First-principles data

formula & system & theory & remark & lowest eigenvalue of ε(0) & intermediate principal component of the diagonalized static dielectric tensor & ε_static (largest eigenvalue) \\
\hline
rutile (TiO2)_16 cell with Ga occupying 3 of the Ti sites and 1 of the interstitial sites & lowest-energy configuration found, relaxed to zero stress, space group P1, ideal rutile axes with a ≤ b, single domain at 0 K and constant strain & PBEsol & the same calculation in r2SCAN+rVV10 missed its lab check; the rutile cell can't hold a distortion that may lower it; undoped rutile TiO2 comes out much too soft & 37.2 & 52.0 & 56.1 \\
CaTiO3 (perovskite, 8 f.u. cell, 1 Si in place of Ti) & monodomain P-1 crystal, stress-free lattice, a ≤ b ≤ c in the pseudocubic frame, fixed-strain values at 0 K & LDA & the same calculation in r2SCAN+rVV10 missed its lab check; functionals disagree over twofold along one direction; r2SCAN+rVV10 overestimates undoped CaTiO3's permittivity & 99.0 & 111 & 118 \\
rutile-type TiO2 with 2 substitutional Ga on the Ti sublattice and 1 vacancy on the O sublattice per 8-formula-unit cell & (101) film commensurately strained to a SnO2 substrate, minimum-energy configuration among those examined, P1, ideal rutile crystal axes, single domain, 0 K, all strains held constant & r2SCAN+rVV10 with PBEsol's Born charges and ε∞ & this method missed its lab check; for one orientation of the dopants; the cell is polar, so this may be a frozen ferroelectric's response; undoped rutile TiO2 comes out much too soft & 49.9 & 84.6 & 101 \\
anatase TiO2 with 2 V for Ti and 2 N for O in 8 formula units & lowest arrangement found, stress-free, space group P21, the ideal anatase cell's axes a ≤ b, single domain at 0 K and fixed strain & LDA & the same calculation in r2SCAN+rVV10 missed its lab check; the cell is polar, so this may be a frozen ferroelectric's response & 26.8 & 42.0 & 48.2 \\